Calculated properties

Task: estimate the r2SCAN result for Mo-Y metallic glass (27 at.% Y, balance Mo) (remark: a learned potential made the glass).
Answer: density 7.827 g/cm³, mean coordination 12.5, mean bond length 3.060 Å and formation energy 0.352 eV/atom

Q: What does r²SCAN with HSE06's shift give for a-Te-Ge-Se (32 at.% Ge and 12 at.% Se, balance Te) (remark: a learned potential made the glass)?
A: The refractive index at 1550 nm is 4.041.

Q: What does r²SCAN with HSE06's shift give for amorphous aluminum silicon zirconium oxide (Al₀.₆₇Si₀.₂₇Zr₀.₀₆O₁.₆₆₅) (remark: a learned potential made the glass)?
A: The calculated Tauc gap is 5.89 eV and the refractive index at 633 nm is 1.649.

Q: What does r2SCAN give for amorphous titanium lead niobium tantalum oxide (Ti₀.₃₈Pb₀.₂₇Nb₀.₂Ta₀.₁₅O₁.₉₀₅) (remark: a learned potential made the glass)?
A: The static dielectric constant is 26.7.

Task: estimate the r²SCAN+rVV10 result for a-Te-As-Ge (16 at.% As and 15 at.% Ge, balance Te) (remark: a learned potential made the glass).
Answer: density 5.388 g/cm³, Young's modulus 19.5 GPa, mean coordination 2.53, mean bond length 2.677 Å and formation energy 0.0870 eV/atom

Task: estimate the r²SCAN with HSE06's shift result for amorphous Zn36In35Si29 oxide (remark: a learned potential made the glass).
Answer: refractive index at 633 nm 1.870

Task: estimate the r2SCAN result for amorphous Si21Sb13Te66 (remark: a learned potential made the glass).
Answer: static dielectric constant 17.3

Q: What does r²SCAN+rVV10 give for amorphous indium tin zinc tungsten oxide (In₀.₄₁Sn₀.₂₃Zn₀.₂₂W₀.₁₄O₁.₇₁₅) (remark: a learned potential made the glass)?
A: The density is 6.686 g/cm³, the Young's modulus is 98.6 GPa, the mean coordination of the cations is 5.44, the mean bond length is 2.071 Å and the formation energy is -1.84 eV/atom.

Task: estimate the r²SCAN+rVV10 result for amorphous scandium hafnium lanthanum oxide (Sc₀.₄₉Hf₀.₃₆La₀.₁₅O₁.₆₈) (remark: a learned potential made the glass).
Answer: density 6.379 g/cm³, Young's modulus 133 GPa, mean coordination of the cations 6.16, mean bond length 2.168 Å and formation energy -3.77 eV/atom

Q: What does r²SCAN with HSE06's shift give for amorphous titanium germanium tantalum oxide (Ti₀.₃₉Ge₀.₃₂Ta₀.₂₉O₂.₁₄₅) (remark: a learned potential made the glass)?
A: The calculated Tauc gap is 4.41 eV and the refractive index at 633 nm is 2.038.

Q: What does r2SCAN give for a-Se-Sb-S (43 at.% Sb and 6 at.% S, balance Se) (remark: a learned potential made the glass)?
A: The static dielectric constant is 26.5.

Task: estimate the r²SCAN with HSE06's shift result for amorphous Si88Sr12 oxynitride with 26% N (remark: a learned potential made the glass).
Answer: calculated Tauc gap 5.57 eV and refractive index at 633 nm 1.633

Task: estimate the r2SCAN result for amorphous As30Si24Te26Se20 (remark: a learned potential made the glass).
Answer: static dielectric constant 11.1

Q: What does r²SCAN with HSE06's shift give for amorphous silicon aluminum calcium oxide (Si₀.₅₇Al₀.₃Ca₀.₁₃O₁.₇₂) (remark: a learned potential made the glass)?
A: The calculated Tauc gap is 6.68 eV and the refractive index at 633 nm is 1.561.

Task: estimate the r²SCAN with HSE06's shift result for amorphous barium silicon germanium oxide (Ba₀.₃₇Si₀.₃₄Ge₀.₂₉O₁.₆₃) (remark: a learned potential made the glass).
Answer: calculated Tauc gap 5.25 eV and refractive index at 633 nm 1.695

Q: What does r²SCAN+rVV10 give for a-LaZrON (37 at.% La, 7.1 at.% Zr, 28.5 at.% O and 27.4 at.% N) (remark: a learned potential made the glass)?
A: The density is 5.963 g/cm³, the Young's modulus is 74.9 GPa, the mean coordination of the cations is 5.46, the mean bond length is 2.427 Å and the formation energy is -2.53 eV/atom.

Q: What does r2SCAN give for amorphous niobium tellurium oxide (Nb₀.₂₅Te₀.₇₅O₂.₁₂₅) (remark: a learned potential made the glass)?
A: The static dielectric constant is 25.3.

Task: estimate the r²SCAN+rVV10 result for a-Si₀.₉C₀.₁:H (20 at.% H, mass density 2.381 g cm⁻³) (remark: a learned potential made the glass).
Answer: Young's modulus 111 GPa, mean coordination 4.03, mean bond length 2.279 Å, formation energy 0.222 eV/atom and pressure 4.9 GPa

Q: What does r2SCAN give for a-In-Zn-Si-O (cation ratio In:Zn:Si = 82:13:5) (remark: a learned potential made the glass)?
A: The static dielectric constant is 14.9.

Task: estimate the r²SCAN+rVV10 result for amorphous Hf56La27Si17 oxide (remark: a learned potential made the glass).
Answer: density 7.408 g/cm³, Young's modulus 108 GPa, mean coordination of the cations 6.20, mean bond length 2.181 Å and formation energy -3.63 eV/atom

Q: What does HSE06 give for a-Se-As-Ge (42 at.% As and 11 at.% Ge, balance Se) (remark: a learned potential made the glass)?
A: The calculated gap without tail states is 2.09 eV.

Task: estimate the r²SCAN with HSE06's shift result for amorphous indium germanium tungsten gallium oxide (In₀.₅₂Ge₀.₂₇W₀.₁₃Ga₀.₀₈O₁.₈₃) (remark: a learned potential made the glass).
Answer: calculated Tauc gap 3.44 eV and refractive index at 633 nm 1.962

Task: estimate the r²SCAN+rVV10 result for a-Ta-Ti-Pb-O (cation ratio Ta:Ti:Pb = 81:13:6) (remark: a learned potential made the glass).
Answer: density 7.076 g/cm³, Young's modulus 87.7 GPa, mean coordination of the cations 5.58, mean bond length 1.995 Å and formation energy -2.99 eV/atom

Q: What does r²SCAN+rVV10 give for amorphous N49Si35C16 at 2.818 g/cm³ (remark: a learned potential made the glass)?
A: The Young's modulus is 229 GPa, the mean coordination is 3.31, the mean bond length is 1.713 Å, the formation energy is -0.604 eV/atom and the pressure is -1.9 GPa.